Relaxed structures from a DFT study of a free-standing 1.02 nm diameter [100] nanowire of HfN (Fm-3m); 32 atoms per repeat

They can include metastable forms, forms that only their symmetry keeps from distorting, and reference structures, such as a clean host or a free molecule. Many lattices were held, and may come from another functional.

A wire (16 Hf and 16 N atoms), relaxed in PBEsol:
32
Lattice="4.5065 0 0 0 20.6 0 0 -10.3 17.8401" pbc="T F F"
N 0 5.15 4.278
Hf 2.253 5.15 4.413
N 2.253 3.514 5.682
N 2.253 6.786 5.682
Hf 0 3.597 5.851
Hf 0 6.703 5.851
N 0 1.912 7.285
N 0 5.15 7.314
N 0 8.388 7.284
Hf 2.253 2.081 7.367
Hf 2.253 5.15 7.353
Hf 2.253 8.219 7.367
N 2.253 0.508 8.92
Hf 0 0.643 8.92
N 2.253 3.544 8.92
Hf 0 3.583 8.92
Hf 0 6.717 8.92
N 2.253 6.756 8.92
Hf 0 9.657 8.92
N 2.253 9.792 8.92
Hf 2.253 2.081 10.473
N 0 5.15 10.526
Hf 2.253 5.15 10.487
Hf 2.253 8.219 10.473
N 0 1.912 10.556
N 0 8.388 10.556
Hf 0 3.597 11.989
Hf 0 6.703 11.989
N 2.253 3.514 12.158
N 2.253 6.786 12.158
Hf 2.253 5.15 13.427
N 0 5.15 13.562

A wire (16 Hf and 16 N atoms), relaxed in r2SCAN:
32
Lattice="4.5065 0 0 0 20.6 0 0 -10.3 17.8401" pbc="T F F"
N 0 5.15 4.27
Hf 2.253 5.15 4.402
N 2.253 3.477 5.647
N 2.253 6.823 5.647
Hf 0 3.591 5.844
Hf 0 6.709 5.844
N 0 1.878 7.251
Hf 2.253 5.15 7.323
N 0 5.15 7.32
N 0 8.422 7.251
Hf 2.253 2.074 7.361
Hf 2.253 8.227 7.361
N 2.253 0.498 8.921
Hf 0 0.63 8.92
N 2.253 3.549 8.921
Hf 0 3.555 8.92
Hf 0 6.745 8.92
N 2.253 6.751 8.92
Hf 0 9.67 8.92
N 2.253 9.802 8.919
Hf 2.254 2.073 10.479
N 0 5.15 10.52
Hf 2.253 5.15 10.517
Hf 2.253 8.226 10.479
N 0 1.878 10.589
N 0 8.422 10.589
Hf 0 3.591 11.996
Hf 0 6.709 11.996
N 2.254 3.477 12.193
N 2.253 6.823 12.193
Hf 2.254 5.15 13.438
N 0 5.15 13.57
